Simulation summary

Q: What does r2SCAN+rVV10//rev-vdW-DF2 give for CH3CH2OH adsorbed on the (0001) surface of Ru precovered with 3.1 Me-amd per nm² (1.59 nm² cell, Me-amd: N,N'-dimethylacetamidinate) (remark: the same calculation in rev-vdW-DF2 missed its lab check on clean surfaces; the clean surface's cell may differ in width; it binds differently on the clean surface)?
A: The change in adsorption energy relative to the clean surface (positive = weaker binding) is 0.43 eV.

Q: What does rev-vdW-DF2 give for Mo(N(CH3)2)4 adsorbed on Mo(321) precovered with 5.4 CH3 per nm² (surface cell area 1.67 nm²) (remark: this method missed its lab check on clean surfaces; the layer rearranges into a higher form than its reference, and a lower one may exist; an adsorbed state may be short-lived; the search may have missed a lower arrangement of the layer)?
A: The change in adsorption energy relative to the clean surface (positive = weaker binding) is 2.09 eV.

Q: What does optB88-vdW//rev-vdW-DF2 give for RhCl(PF3)2 adsorbed on Rh(111) precovered with 7.6 CO per nm² (1.57 nm² cell) (remark: the same calculation in rev-vdW-DF2 missed its lab check on clean surfaces; it may split as it lands)?
A: The change in adsorption energy relative to the clean surface (positive = weaker binding) is 0.61 eV.